First-principles data

Calculations on Mo2Mn2ZnAl2B2 [Cmmm] with r²SCAN yield a magnetization M of 0.00 Bohr magnetons per atom.
With r²SCAN, we obtain for Li2Fe3N3 [Cmcm] a magnetization M of 0.00 Bohr magnetons per atom.
With r²SCAN, we obtain for La2NbO4 [Cm] a magnetization M of 0.02 Bohr magnetons per atom.
With r²SCAN, we obtain for SrIn2ZrN4 [P3_121] a magnetization M of 0.00 Bohr magnetons per atom.
With r2SCAN+rVV10, we obtain for MgZnBeS3 [R3m] a magnetization M of 0.00 Bohr magnetons per atom.
Calculations on InZrTaN4 [C2/m] with r²SCAN yield a magnetization M of 0.00 Bohr magnetons per atom.
Calculations on Zn2AlO2(AsO4) [P2_1/c] with r2SCAN+rVV10 yield a magnetization M of 0.00 Bohr magnetons per atom.
With r²SCAN, we obtain for Ni3AlSn [P4/nmm] a magnetization M of 0.00 Bohr magnetons per atom.
Calculations on CdOI2 [P2_1/c] with r2SCAN+rVV10 yield a magnetization M of 0.00 Bohr magnetons per atom.
With r²SCAN, we obtain for BaFe2O4 [R-3m] a magnetization M of 0.00 Bohr magnetons per atom.
Calculations on Zn3AlCrN4 [Pmn2_1] with r²SCAN (remark: the magnetic order is undecided) yield a magnetization M of 0.11 Bohr magnetons per atom.
Calculations on LaMn2Al2B [P4/mmm] with r²SCAN yield a magnetization M of 0.00 Bohr magnetons per atom.
Calculations on TiNb3Se6 [P6322] with r2SCAN+rVV10 (remark: the magnetic order is undecided) yield a magnetization M of 0.10 Bohr magnetons per atom.
With r²SCAN, we obtain for ScMo2N3 [Cm] a magnetization M of 0.00 Bohr magnetons per atom.
Calculations on Ti2NbMo [F-43m] with r²SCAN yield a magnetization M of 0.56 Bohr magnetons per atom.
With r2SCAN+rVV10, we obtain for Cs2Rb2HgS2 [R-3m] a magnetization M of 0.00 Bohr magnetons per atom.
With r2SCAN+rVV10, we obtain for Bi2Cu2Se5 [C2/m] a magnetization M of 0.00 Bohr magnetons per atom.
Calculations on Sc2Ge2Te5 [Pm] with r2SCAN+rVV10 yield a magnetization M of 0.00 Bohr magnetons per atom.
With r²SCAN, we obtain for Li14MgNi3N6 [P31m] (remark: the magnetic order is undecided) a magnetization M of 0.09 Bohr magnetons per atom.
With r²SCAN, we obtain for Ca2ScAsS2 [I4/mmm] a magnetization M of 0.00 Bohr magnetons per atom.
With rev-vdW-DF2, we obtain for ClF3 [Cmc2_1] a magnetization M of 0.00 Bohr magnetons per atom.
Calculations on Ti3Ni4P4 [Pm] with r²SCAN yield a magnetization M of 0.00 Bohr magnetons per atom.
With r2SCAN+rVV10, we obtain for Al3PS6 [P31m] a magnetization M of 0.00 Bohr magnetons per atom.
With r2SCAN+rVV10, we obtain for RuSF2 [C2/m] a magnetization M of 0.00 Bohr magnetons per atom.